Computed values

Within r2SCAN with spin–orbit coupling, Ag1 Cl1 Cs4 I2 [No. 10] is found to have a valence-band spin splitting Δ_v of 0.00 meV, a valence-band spin-splitting coefficient α of 0.00 eV Å, a magnitude of the conduction-band spin splitting of 0.00 meV and a conduction-band spin-splitting constant α of 0.00 eV Å.
CsNaMnCl4 [P21/m] was studied in r2SCAN+U+rVV10 shifted to the HSE06 gap, where its RI (long-wavelength limit) equals 1.64, its ε_∞ equals 2.69, its refractive index at a wavelength of 589 nm equals 1.66, its birefringence in the long-wavelength limit equals 0.022, its optical anisotropy Δn (589 nm) equals 0.024 and its reciprocal dispersive power equals 43.